First-principles data

Q: What does r²SCAN give for an In atom (bonded to 5 O; to 6 O without the defect; 3.10 Å from the defect) at interstitial H (charge +1; as a hydroxyl; nearest metals Ga at 2.3 Å, Ga at 2.6 Å, In at 2.8 Å, In at 3.1 Å and In at 3.1 Å) in amorphous InGaZnO4 (cooled at 3 K/ps) (remark: not checked against measurements; a learned potential made the glass; without the cell's charged background, about 0.2 eV higher per unit of positive charge; with the core hole its sign may differ)?
A: The In 1s binding energy shift in the initial-state approximation, relative to the In mean in the pristine film is 0.19 eV and the initial-state contribution to the In 1s binding energy shift, referenced to the same atom with no defect present is 0.30 eV.

Task: estimate the PBEsol on HSE06 geometries result for the (V(Si)–V(Ge)) defect complex in zinc-blende Si0.5Ge0.5 (an ordered alloy, charge -3, spin 1/2, about C1 symmetry, nucleus: Ge with 3 Si at 2.42 to 2.45 Å, 3.41 Å from the atom with the most spin) (remark: sensitive to the k-mesh).
Answer: spin-up minus spin-down electron count in the atom's Voronoi cell 0.107 electrons

Q: What does ωB97M-V//ωB97X-D3(BJ) give for the gas-phase dissociative electron attachment e⁻ + ZnH(OMe) → ZnH⁻ + OCH3 (remark: not checked against measurements)?
A: The thermochemical threshold Eth(0 K) is 2.82 eV.

Task: estimate the r²SCAN ΔSCF on r²SCAN+rVV10 geometries result for a Ru atom (in C5H5Ru; bonded to 5 C, and to 4 Cu of the surface) of the adsorbed product of the step RuCp2 → Ru(C5H5)* + C5H5* on bare Cu(111) slab (surface coverage 1.14 nm⁻²) (remark: its lab check passed, but had no case like this; its calibration, in a metal, may not carry over; the product may have lower forms; less sure for a transition metal in a compound).
Answer: EB(Ru 3d5/2) (EF = 0, calibrated to one experimental line) 279.41 eV

Q: What does r²SCAN give for polar o-ZrO2 with 9.38% of the cations replaced by Ce (0 GPa, Zr29Ce3O64 quasirandom supercell, single configuration)?
A: The lattice constant a is 5.313 angstrom, the unit-cell dimension along the b axis is 5.111 angstrom and the unit-cell dimension along the c axis is 5.141 angstrom.

Task: estimate the r²SCAN result for the Be(C) defect in 4H-SiC in P63mc (lowest-energy structure taken separately for each charge) (remark: the same atoms are lower as another defect; not checked against measurements).
Answer: relaxation volume for q = -2, EF at the VBM 10.9 Å3, ΔV_rel (q = -2, EF = EC) 10.2 Å3, linear strain dependence of the formation energy under in-plane biaxial tension on (001), defect charge -2, Fermi level pinned at the valence band edge -219 meV/% and ∂E_form/∂ε for [100] uniaxial loading with free lateral relaxation, tensile strain positive, charge -2, Fermi energy at the VBM -88 meV/%

Q: What does r²SCAN give for vacancy-compensated Sc-doped Pca2₁ HfO2, Sc on 6.25% of cation sites and vacancies on 1.56% of O sites ((111) thin film under +2% biaxial strain, one quasirandom Hf30Sc2O63 supercell) (remark: not checked against measurements)?
A: The lattice constant a is 5.286 angstrom, the unit-cell dimension along the b axis is 5.068 angstrom and the unit-cell dimension along the c axis is 5.107 angstrom.

Q: What does ωB97M-V/SMD//B3LYP-D4 with no outer waters give for the aqueous conversion of [Y(C2H5O7P2)(OH)(H2O)6]⁻ (dodecahedral, singlet, ligand bound by 1 phosphoryl O, protonated at alcohol O and phosphoryl O) to [Y(C2H5O7P2)(OH)(H2O)4]⁻ (dodecahedral, singlet, ligand bound by 3 phosphoryl O, protonated at alcohol O and phosphoryl O) (balanced by liquid water; ligand, in any protonation state: 1-hydroxyethane-1,1-diphosphonate) (remark: not checked against measurements)?
A: The standard Gibbs free energy change at 25 °C is -22.0 kJ mol⁻¹.

Q: What does DD-PBE0 on HSE06 geometries give for As on Si's site next to a vacancy of Si in diamond cubic Si in Fd-3m (charge 0, spin 1/2, about Cs symmetry, nucleus: Si with 4 Si at 2.36 Å, 5.92 Å from the atom with the most spin, mean of 2 alike) (remark: the isotropic part lacks core polarization)?
A: The ²⁹Si isotropic hyperfine coupling constant is -11.6 MHz and the ²⁹Si anisotropic hyperfine parameter b (with A∥ = a + 2b) is -1.97 MHz.

Q: What does HSE give for V_O–Cl complex near the a-Al2O3/a-InGaZnO4 interface (0.2 Å into the a-InGaZnO4 from interface 1) (remark: one site in one model; not checked against measurements)?
A: The energy required to remove the Cl atom to a free neutral atom at fixed defect charge +1 is 3.46 eV.

Task: estimate the ωB97X-D3(BJ) result for gaseous AuBr2 (name: gold dibromide).
Answer: zero point energy (ZPE) 0.040 eV

Task: estimate the r²SCAN result for an O vacancy holding one H in amorphous In-Ga-Zn oxide (In:Ga:Zn = 4:1:1) (charge +1, with H bonded to In at 1.85 Å, In at 2.19 Å, and 2.61 Å from the nearest O) (remark: a learned potential made the glass; this method's wavenumbers just missed their lab check).
Answer: maximum harmonic vibrational wavenumber of H 1332 cm-1 and Bader charge of H -0.46 e

Task: estimate the r²SCAN+rVV10 result for an inhibitor layer of pinacolborane (bound by HBpin + H* → BC6H12O2* + H2) on amorphous SiO2 with 4.1 OH per nm² (1.45 nm² cell) (remark: this method missed its lab check on layers' densities and losses; one patch of a glass that a learned potential made; sensitive to the site; the slab has a lower form; this layer may not form).
Answer: coverage-dependent reaction energy per added molecule (0 to 0.7 molecules per nm²) -1.79 eV, coverage-dependent reaction energy per added molecule (0.7 to 1.4 molecules per nm²) -1.19 eV, coverage-dependent reaction energy per added molecule (1.4 to 2.1 molecules per nm²) -1.42 eV, coverage-dependent reaction energy per added molecule (2.1 to 2.8 molecules per nm²) -0.97 eV and coverage-dependent reaction energy per added molecule (2.8 to 3.4 molecules per nm²) -0.21 eV

Q: What does r²SCAN give for the (O(N)–Mg(Al)) defect complex in wurtzite AlN in P63mc (charge 0, atom: O with 3 Al at 1.89 to 1.91 Å and 1 Mg at 2.08 Å, part of the defect)?
A: The O Bader charge q (ground state) is -1.72 e.

Task: estimate the ωB97X-D3(BJ) result for gaseous AlMe3(py)⁺ (doublet, cation of: trimethyl(pyridine)aluminium).
Answer: highest Hirshfeld spin population on one methyl ligand 0.78 and Hirshfeld spin population on the pyridine ligand 0.01

Task: estimate the optB88-vdW//rev-vdW-DF2 result for atomic B adsorbed on Rh(111) precovered with 13.9 F per nm² (1.01 nm² cell) (remark: the same calculation in rev-vdW-DF2 missed its lab check on clean surfaces).
Answer: reaction energy of formation from gaseous BH3 and gaseous H2 0.50 eV and change in adsorbate binding energy from the clean surface (positive = weakened, negative = strengthened) 1.64 eV

Q: What does r²SCAN ΔSCF on r²SCAN+rVV10 geometries give for a C atom (bonded to H, 2 C and Ru, and to Ru of the surface) of intact adsorbed Ru(EtCp)2 on (0001) face of ruthenium with 25% of its hcp hollows filled by oxygen in a 2×2 superstructure (surface coverage 0.99 nm⁻²) (remark: its lab check passed, but had no case like this)?
A: The EB(C 1s) (EF = 0, calibrated to one experimental line) is 284.45 eV.

Q: What does r²SCAN+rVV10 give for one Pt atom on free-standing monolayer 1H-MoTe2 with O in place of one Te of the upper face (where it lands from above, in a periodic sheet of 63 atoms)?
A: The HOMO level, with the atom-side vacuum level as zero is -4.92 eV and the E_LUMO vs. vacuum level on the side with the atom is -4.13 eV.

Q: What does rev-vdW-DF2 give for Ta(HCl)NCl3 adsorbed on the N-terminated (10-11) surface of ε-TaN (remark: this method missed its lab check; some starts fell apart, so it may be short-lived)?
A: The E_form using solid Ta and HCl, NH3 and H2 gases as references is -7.28 eV.

Q: What does r²SCAN+rVV10 with PBEsol's Born charges and ε∞ give for Ga-doped rutile TiO2 with 2 Ga replacing Ti and 1 O vacancy per 8 formula units (+2% biaxially strained (110) film, most favorable arrangement found, P1 structure, a ≤ b in the ideal rutile setting, single-domain fixed-strain response at 0 K) (remark: this method missed its lab check; for one orientation of the dopants; the cell is polar, so this may be a frozen ferroelectric's response; r2SCAN+rVV10 missed a lab check of how strain shifts anatase's soft mode; undoped rutile TiO2 comes out much too soft)?
A: The through-thickness polarization induced by a 1 MV/cm field (polarity with the stronger response) is 4.69 μC cm⁻² and the ESD (1 MV/cm, field normal to film, softer sense) is 2.35 J/cm³.

Q: What does transition-state theory on optB88-vdW//r²SCAN+rVV10 give for MoCl5 adsorbed on a full inhibitor layer of hexanethiol (bound by HexSH + OH* → C6H13S* + H2O; 4.5 per nm²), less one molecule per cell, on amorphous Al2O3 with 7.2 OH/nm² (1.11 nm² supercell, gas pressure 10 Pa) (remark: not checked against measurements; one patch of a glass that a learned potential made; the slab has a lower form; with estimated vibrations)?
A: The base-10 logarithm of the equilibrium fractional coverage of the intact adsorbate at 400 °C, without reactions is -5.7.

Task: estimate the r²SCAN result for the Bi(Hf) defect in monoclinic HfO2 in P21/c (lowest-energy structure taken separately for each charge) (remark: not checked against measurements).
Answer: (1+/1-) level relative to the valence band maximum 1.35 eV, d(ET − EV)/dp, +1/-1 level 30 meV/GPa and ∂(E_CBM − ε(+1/-1))/∂P -25 meV/GPa

Task: estimate the PBEsol on r²SCAN geometries result for Si on N's site in Ta4N5 in I4/m (the lowest of the inequivalent sites) (remark: not checked against measurements).
Answer: Si impurity formation energy, referenced to bulk Si and N2 4.88 eV

Task: estimate the r²SCAN+rVV10 result for polar orthorhombic (Pca21) ZrO2 with Gd on 3.12% of the cation sites and Ta on 3.12% of the cation sites (no applied stress, one quasirandom Zr30GdTaO64 supercell, single-domain homogeneous reversal by way of the T phase (P4_2/nmc)) (remark: not checked against measurements).
Answer: polarization reversal barrier 38.5 meV per formula unit, end-point energy difference of the switching path (final minus initial) at fixed dopant arrangement -2.4 meV per formula unit and spontaneous polarisation along c, taken as half the switched charge 53.3 μC cm⁻²